Calculations on ZnCd₃S₂Te₂ (Cmm2) with PBE yield a hole eff. mass (directional harmonic avg.) of 0.184 m_e.
Calculations on Ag₄SO (P4̄3m) with PBE+U yield a hole eff. mass (directional harmonic avg.) of 0.534 m_e.
Calculations on ZnCdMgO₃ (P2₁/m) with r2SCAN yield a hole eff. mass (directional harmonic avg.) of 0.937 m_e.
Calculations on GaAl₂InO₆ (R3) with LDA (remark: doubtful) yield a hole eff. mass (directional harmonic avg.) of 1.889 m_e.
With revPBE, we obtain for AlScO₃ (R3c) a hole eff. mass (directional harmonic avg.) of 1.101 m_e.
Calculations on a sheet of WMoSe4 (C2/m) (1 layer) with r²SCAN+rVV10 yield a hole eff. mass (directional harmonic avg.) of 0.507 m_e.
Calculations on SnPb₂SSe₂ (P3m1) with LAK (remark: doubtful) yield a hole eff. mass (directional harmonic avg.) of 0.138 m_e.
Calculations on a 2D sheet of Sn₃SSe₅ (R3) (1-layer) with PBE+D3(BJ) yield a hole eff. mass (directional harmonic avg.) of 0.403 m_e.
Calculations on SnGeSi6O16 (C2/m) with PBE+D3(BJ) yield a hole eff. mass (directional harmonic avg.) of 1.302 m_e.
Calculations on wurtz-stannite CdLi₂GeS₄ with PBEsol yield a hole eff. mass (directional harmonic avg.) of 0.783 m_e and an ω_max(Γ) of the simulation cell of 412.4 cm⁻¹.
With PBE+D3, we obtain for Zn₃CdSeSTe₂ (Cm) a hole eff. mass (directional harmonic avg.) of 0.211 m_e.
With PBEsol, we obtain for ScYGeSiO₇ (P1) (remark: doubtful) a hole eff. mass (directional harmonic avg.) of 2.290 m_e.
With r2SCAN, we obtain for TiGe₂SiO₈ (Pmmn) a hole eff. mass (directional harmonic avg.) of 1.467 m_e.
With PBEsol, we obtain for ordered Cs₀.₇₅K₀.₂₅F (Pm3̄m) (remark: doubtful) a hole eff. mass (directional harmonic avg.) of 1.668 m_e.
Calculations on ScLuGe₂O₇ (C2) with PBEsol (remark: doubtful) yield a hole eff. mass (directional harmonic avg.) of 2.453 m_e.
With PBEsol, we obtain for In2Te5 (I4/m) a hole eff. mass (directional harmonic avg.) of 0.295 m_e, a polycrystalline shear modulus in the Voigt-Reuss-Hill approximation of 15.21 GPa, a Hill-averaged Young's modulus of 36.28 GPa, a second-order elastic constant C11 of 42.22 GPa, a second-order elastic constant C12 of 3.57 GPa and a second-order elastic constant C13 of 8.47 GPa.